## shorted Al0.75Sc0.25N thin-film capacitor (wurtzite structure, (0001) orientation) with ZrB2(0001) electrodes terminated by boron, 8 cation layers thick, ordered alloy with zigzag minority-cation chains, AlB2-type ZrB2 strained to match the film, abrupt interfaces, single domain
TASK on r2SCAN+rVV10 geometries results
remark: not checked against measurements
internal electric field along the film normal (positive along the polarization): 7.3 MV/cm

## zero-bias MIM junction of FE Hf0.5Zr0.5O2(111) (Pca2_1) with Ru(0001) on both sides, 6 cation planes thick, ordered alloy, hcp Ru strained to fit the film, abrupt single-domain model, polarization counted from cubic fluorite, with 1 O removed for each outermost cation at its top interface, polarized toward the top interface
RPBE on r2SCAN+rVV10 geometries results
remark: not checked against measurements
internal electric field along the film normal (positive along the polarization): -1.7 MV/cm

## parallel-plate capacitor of wurtzite-type AlN(0001) with both Rh(111) plates grounded, single-domain film of 8 cation layers, abrupt interfaces, fcc-Rh coherently strained to the film
PBEsol in Quantum ESPRESSO on r2SCAN+rVV10 geometries results
remark: not checked against measurements
internal electric field along the film normal (positive along the polarization): -0.3 MV/cm

## short-circuited thin-film capacitor of (001)-oriented P4mm BaTiO3 contacted by the RuO2 planes of two SrRuO3(001) electrodes, 17-cation-layer film, BaO termination, biaxial epitaxial strain of -3%, SrRuO3 (cubic perovskite) strained to the film lattice, abrupt monodomain model
r2SCAN+rVV10 results
remark: not checked against measurements; sensitive to the k-mesh; sensitive to spin; carriers spilled into the film in r2SCAN+rVV10, so barriers and fields reflect a pinned band edge, not the interface
internal electric field along the film normal (positive along the polarization): -4.3 MV/cm

## parallel-plate capacitor of wurtzite-type AlN(0001) with both V(110) plates grounded, tFE = 8 cation layers, V (bcc) strained to the FE, abrupt interfaces, single domain
PBEsol on r2SCAN+rVV10 geometries results
remark: not checked against measurements
internal electric field along the film normal (positive along the polarization): 5.5 MV/cm

## a shorted capacitor of wurtzite Al0.67Sc0.33N (0001) between Al(111) electrodes, 8 cation planes thick, ordered alloy with zigzag chains of the rarer cation, fcc Al strained to fit the film, abrupt single-domain model, with 1 N removed and 1 O added for each outermost cation at its top interface, polarized toward the top interface
LDA on r2SCAN+rVV10 geometries results
remark: not checked against measurements; an electrode reconstructed; carriers spilled into the film in r2SCAN+rVV10, so barriers and fields reflect a pinned band edge, not the interface
internal electric field along the film normal (positive along the polarization): -5.4 MV/cm

## ferroelectric t-PbTiO3(001) (P4mm) between (001)-oriented vanadium plates with no voltage across them, 17 cation layers, TiO2-terminated, bcc V strained to match the film, abrupt interfaces, single domain
LDA on r2SCAN+rVV10 geometries results
remark: not checked against measurements; the electrode is strained by up to 7.9%; sensitive to the k-mesh; carriers spilled into the film in r2SCAN+rVV10, so barriers and fields reflect a pinned band edge, not the interface
internal electric field along the film normal (positive along the polarization): -0.9 MV/cm

## short-circuited thin-film capacitor of (001)-oriented P4mm KNbO3 contacted by the SrO planes of two SrNbO3(001) electrodes, NbO2-terminated film of 17 cation planes, cubic perovskite SrNbO3 electrodes coherently strained to the film, sharp interfaces, monodomain
LDA on r2SCAN+rVV10 geometries results
remark: not checked against measurements; sensitive to the k-mesh; carriers spilled into the film in r2SCAN+rVV10, so barriers and fields reflect a pinned band edge, not the interface; rough, as the potential in the film isn't linear
internal electric field along the film normal (positive along the polarization): 0.3 MV/cm

## zero-bias MIM junction of FE Hf0.5Zr0.5O2(001) (Pca2_1) with W(110) on both sides, 8 cation planes thick, ordered alloy, bcc W strained to fit the film, abrupt single-domain model, polarization counted from cubic fluorite, with 1/2 O removed and 1/2 F added for each outermost cation at its top interface, polarized away from the top interface
PBEsol on r2SCAN+rVV10 geometries results
remark: not checked against measurements
internal electric field along the film normal (positive along the polarization): 2.6 MV/cm

## shorted capacitor of wurtzite Al0.67Sc0.33N (0001) on Pt(111) and under Ti-ended TiN(111), 8 cation planes thick, ordered alloy with zigzag chains of the rarer cation, fcc Pt and rock-salt TiN strained to fit the film, abrupt single-domain model, polarized toward the top interface
TASK on r2SCAN+rVV10 geometries results
remark: not checked against measurements; the top electrode is strained by up to 5.6%
internal electric field along the film normal (positive along the polarization): -1.4 MV/cm

## a shorted capacitor of wurtzite AlN (0001) between W(110) electrodes, 10 cation planes thick, bcc W strained to fit the film, abrupt single-domain model
LDA on r2SCAN+rVV10 geometries results
remark: not checked against measurements
internal electric field along the film normal (positive along the polarization): 3.6 MV/cm

## parallel-plate capacitor of wurtzite-type Al0.67Sc0.33N(0001) with both W(110) plates grounded, 6 cation layers thick, ordered alloy with zigzag minority-cation chains, bcc W strained to match the film, abrupt interfaces, single domain
PBEsol on r2SCAN+rVV10 geometries results
remark: not checked against measurements; the film is so thin that its interfaces distort its middle
internal electric field along the film normal (positive along the polarization): 4.5 MV/cm

## (001)-oriented polar orthorhombic HfO2 (space group Pca2_1) between short-circuited boron-terminated TiB2(0001) electrodes, 8 cation layers thick, AlB2-type TiB2 strained to match the film, abrupt interfaces, single domain, polarization referenced to cubic fluorite
LDA on r2SCAN+rVV10 geometries results
remark: not checked against measurements
internal electric field along the film normal (positive along the polarization): 2.6 MV/cm

## a shorted capacitor of tetragonal (P4mm) PbTiO3 (001) between Al(001) electrodes, 17 cation planes thick, ending in PbO, fcc Al strained to fit the film, abrupt single-domain model
TASK on r2SCAN+rVV10 geometries results
remark: not checked against measurements; sensitive to the k-mesh; a band edge is near the Fermi level in r2SCAN+rVV10, so carriers may spill into the film
internal electric field along the film normal (positive along the polarization): -1.5 MV/cm

## a shorted capacitor of wurtzite Ga0.67Sc0.33N (0001) between N-ended NbN(111) electrodes, 8 cation planes thick, ordered alloy with zigzag chains of the rarer cation, rock-salt NbN strained to fit the film, abrupt single-domain model
LDA on r2SCAN+rVV10 geometries results
remark: not checked against measurements; the electrode is strained by up to 6.2%; an electrode reconstructed
internal electric field along the film normal (positive along the polarization): -2.8 MV/cm

## ferroelectric t-PbTiO3(001) (P4mm) between (001)-oriented platinum plates with no voltage across them, 17 cation planes thick, ending in TiO2, fcc Pt strained to fit the film, abrupt single-domain model
r2SCAN+rVV10 results
remark: not checked against measurements
internal electric field along the film normal (positive along the polarization): -1.5 MV/cm

## a shorted capacitor of wurtzite Al0.67Sc0.33N (0001) between Pt(111) electrodes, 6 cation planes thick, ordered alloy with zigzag chains of the rarer cation, fcc Pt strained to fit the film, abrupt single-domain model
PBEsol on r2SCAN+rVV10 geometries results
remark: not checked against measurements; the film is so thin that its interfaces distort its middle
internal electric field along the film normal (positive along the polarization): 1.6 MV/cm

## zero-bias MIM junction of FE Hf0.5Zr0.5O2(001) (Pca2_1) with Mo(110) on both sides, 8 cation planes thick, ordered alloy, bcc Mo strained to fit the film, abrupt single-domain model, polarization counted from cubic fluorite, with 1 O added for each outermost cation at its top interface, polarized toward the top interface
RPBE on r2SCAN+rVV10 geometries results
remark: not checked against measurements
internal electric field along the film normal (positive along the polarization): 0.0 MV/cm

## a shorted capacitor of tetragonal (P4mm) KNbO3 (001) between Ni-ended NiAl(001) electrodes, 17 cation planes thick, ending in NbO2, CsCl-type NiAl strained to fit the film, abrupt single-domain model
r2SCAN+rVV10 results
remark: not checked against measurements; sensitive to the k-mesh; carriers spilled into the film in r2SCAN+rVV10, so barriers and fields reflect a pinned band edge, not the interface
internal electric field along the film normal (positive along the polarization): -1.2 MV/cm

## wurtzite AlN(0001) capacitor with Ti(0001) electrodes under short-circuit boundary conditions, 8 cation planes thick, hcp Ti strained to fit the film, single domain
PBEsol on r2SCAN+rVV10 geometries results
remark: not checked against measurements; the electrode is strained by up to 5.9%; an interface reacted
internal electric field along the film normal (positive along the polarization): 5.5 MV/cm

## metal–ferroelectric–metal stack (P4mm BaTiO3 (001) film, NiAl (001) electrodes with Ni termination, short-circuited), thickness 17 cation planes, terminated by BaO, NiAl in the CsCl structure strained to match the ferroelectric, abrupt junctions, single-domain state
r2SCAN+rVV10 results
remark: not checked against measurements
internal electric field along the film normal (positive along the polarization): -0.7 MV/cm

## zero-bias MIM junction of FE ZrO2(001) (Pca2_1) with Ru(0001) on both sides, 8-cation-plane film, Ru (hcp) strained to match, abrupt contacts, single-domain state, P vs. cubic fluorite
r2SCAN+rVV10 results
remark: not checked against measurements; the electrode is strained by up to 5.5%
internal electric field along the film normal (positive along the polarization): 1.1 MV/cm

## (001)-oriented polar orthorhombic Hf0.5Zr0.5O2 (space group Pca2_1) between short-circuited titanium-terminated TiC(111) electrodes, ordered alloy, 8 cation layers thick, TiC (NaCl structure) strained to the film's in-plane lattice, single-domain state, abrupt interfaces, polarization zero at cubic fluorite
r2SCAN+rVV10 results
remark: not checked against measurements; the film became distorted at an interface
internal electric field along the film normal (positive along the polarization): -1.5 MV/cm

## (001)-oriented polar orthorhombic Hf0.5Zr0.5O2 film (space group Pca2_1) between two short-circuited NbN(110) electrodes, ordered alloy, 8 cation layers thick, NbN (NaCl structure) strained to the film's in-plane lattice, single-domain state, abrupt interfaces, polarization zero at cubic fluorite
RPBE on r2SCAN+rVV10 geometries results
remark: not checked against measurements
internal electric field along the film normal (positive along the polarization): -7.0 MV/cm